First-principles data

Calculations on tetragonal MgF2 (101) on a hexagonal Ca5P3O12F (10-11) substrate with r2SCAN+rVV10 with HSE06 band edges yield a valence band offset ΔEv (positive if lower in the substrate) of -2.16 eV and a conduction band offset ΔEc (positive if lower in the substrate) of -0.0766 eV.
With r2SCAN+rVV10, we obtain for hexagonal Si3N4 (10-10) on a tetragonal MgF2 (100) substrate, coincidence cell 2 an interfacial work of separation of 1.22 J/m^2, a closest atomic contact across the interface of 1.67 Å and a potential step due to the interface dipole of 1.91 eV.
Calculations on Be2CaAs2 (No. 164) with DFT (r2SCAN) yield an incompressibility of 75 GPa.
With DFT (PBEsol), we obtain for Co3InSn2 (P6/mmm) a shear modulus of elasticity of 66 GPa and a Young's modulus of 171 GPa.